First-principles data

| formula | system | functional | remark | energy cost of releasing the etch product from the surface into the gas phase [eV] |
|---|---|---|---|---|
| fluorinated rutile SnO2(110), with 9.3 F per nm² | reaction Sn(acac)* + 3 F* → Sn vacancy + SnF3(acac)(g) at a top Sn atom (originally bonded to 5 O and 1 F), 1.29 nm² cell | r2SCAN+rVV10 | not checked against measurements; sensitive to the slab's thickness | 5.40 |
| fluorinated (0001)-oriented alpha-phase Al2O3, fluorine areal density 15.3×10¹⁴ cm⁻² | reaction Al(NMe2)2* + F* → Al vacancy + AlF(NMe2)2(g) at a top Al atom (originally bonded to 3 O and 3 F), periodic surface cell, 1.37 nm² in area | rev-vdW-DF2//r2SCAN+rVV10 | not checked against measurements; a state may be metastable | 1.67 |
| β-ZrF4(100) | reaction Zr(CF3COO)3* + F* → Zr vacancy + ZrF(CF3COO)3(g) at a top Zr atom (originally bonded to 6 F), 1.54 nm² cell | HSE06-D3(BJ)//r2SCAN+rVV10 | not checked against measurements | 4.18 |
| YF3(010) facet | reaction Y(NMe2)2* + F* → Y vacancy + YF(NMe2)2(g) at a top Y atom (originally bonded to 8 F), periodic surface cell, 1.66 nm² in area | HSE06-D3(BJ)//r2SCAN+rVV10 | not checked against measurements; a state may be metastable | 5.88 |
| Cl-terminated (-111) surface of monoclinic HfO2 with 9.2 Cl atoms per nm² | reaction Hf(CH3)4* → Hf vacancy + Hf(CH3)4(g) at a top Hf atom (originally bonded to 4 O and 3 Cl), periodic surface cell, 1.31 nm² in area | ωB97M-V//r2SCAN+rVV10 | not checked against measurements; includes the strain of a crowded layer; may include a rearrangement of the surface | 1.70 |
| ZnF2(110) facet | reaction Zn(CH3)* + F* → Zn vacancy + ZnF(CH3)(g) at a top Zn atom (originally bonded to 5 F), periodic surface cell, 1.65 nm² in area | rev-vdW-DF2//r2SCAN+rVV10 | not checked against measurements | 1.91 |
| bare α-Fe2O3(01-12) | reaction Fe(acac)3* + 3 H* (on O) → Fe vacancy holding 3 H + Fe(acac)3(g) at a top Fe atom (originally bonded to 5 O), 1.35 nm² cell | RPBE//r2SCAN+rVV10 | not checked against measurements; a state may be metastable; another spin state is close in energy; crowded by its periodic images | -1.06 |
| α-AlF3(01-12) at its fivefold site | reaction Al(py)2* + 3 F* → Al vacancy + AlF3(py)2(g) (py = pyridine) at a top Al atom (originally bonded to 5 F), 1.92 nm² cell | ωB97M-V//r2SCAN+rVV10 | not checked against measurements; a state may be metastable | 4.16 |